Calculated properties

a-ZnO-SiO₂-WO₃ (19 mol% SiO₂ and 15 mol% WO₃, balance ZnO) | r²SCAN (remark: a learned potential made the glass) | static dielectric constant: 10.1
Co₆₈B₁₇Nb₁₅ amorphous alloy | r²SCAN (remark: a learned potential made the glass) | density: 8.495 g cm⁻³ | mean coordination number: 12.1 | average bond distance: 2.494 Å | energy of formation: -0.00205 eV per atom
a-SiOxNy (N/(N+O) = 0.32) | r²SCAN (remark: a learned potential made the glass) | static dielectric constant: 5.41
amorphous In56Ga29W15 oxide | r2SCAN with HSE06's shift (remark: a learned potential made the glass) | computed Tauc band gap: 3.35 eV | real part of the refractive index at 633 nm: 2.036
a-La₀.₅₉Si₀.₃₆Al₀.₀₅OxNy (N/(N+O) = 0.21) | r2SCAN+rVV10 (remark: a learned potential made the glass) | density: 5.149 g cm⁻³ | E: 81.7 GPa | average cation coordination: 5.66 | average bond distance: 2.277 Å | energy of formation: -3.05 eV per atom
a-Te₅₈Se₂₂Ga₁₀Si₁₀ | r2SCAN+rVV10 (remark: a learned potential made the glass) | density: 4.956 g cm⁻³ | E: 18.7 GPa | mean coordination number: 2.55 | average bond distance: 2.592 Å | energy of formation: -0.137 eV per atom
a-As₀.₃Se₀.₇ | r2SCAN with HSE06's shift (remark: a learned potential made the glass) | real part of the refractive index at 1550 nm: 2.810
a-Te₄₀Ge₃₅S₂₅ | r2SCAN with HSE06's shift (remark: a learned potential made the glass; this method failed a lab check: Tauc gap, between like materials) | computed Tauc band gap: 0.660 eV